{"formula": "CaTe3O8", "sg": "#15", "xc": "Boltzmann equation in r²SCAN", "fractional contribution of intermode tunnelling to κ_ph at T = 300 K from the phonon Boltzmann equation in r2SCAN [%]": 9.53, "max/min LTC anisotropy at 300 K (DFT-r2SCAN + BTE)": 2.16, "κ_lat along the lowest-conductivity axis (T = 300 K, BTE, r²SCAN) [W/m·K]": 2.69, "r2SCAN BTE mode-averaged phonon linewidth normalized by frequency at 300 K [%]": 1.75, "BTE-calculated mean phonon thermal conductivity κ_ph at 300 K using the r²SCAN functional [W/m·K]": 4.08, "direction-averaged κ_L (r2SCAN, 300 K, 20 nm grains) [W/m·K]": 1.95}